{"formula": "bare W(110) versus amorphous Si₃N₄ with 4.3 NH₂ and 4.3 NH per nm²", "case": "initial uptake of TaCl5 after the inhibitor (dimethylamino)trimethylsilane (100 Pa; a full layer wherever it stays), gas-phase precursor at a pressure of 10 Pa", "xc": "transition-state theory on optB88-vdW//r²SCAN+rVV10 (no better than guessing on published processes)", "remark": "r2SCAN+rVV10 missed its lab check on sticking probabilities; first steps on ideal surfaces, not a film's selectivity; one patch of a glass that a learned potential made; the slab has a lower form; this approach missed its lab check on selectivity; uptake on W(110) is rough", "orders of magnitude by which uptake on W(110) is faster than on Si₃N₄ at 250 °C": -0.7, "orders of magnitude by which uptake on W(110) is faster than on Si₃N₄ at 400 °C": -1.5, "orders of magnitude by which uptake on W(110) is faster than on Si₃N₄ at 550 °C": 0.1}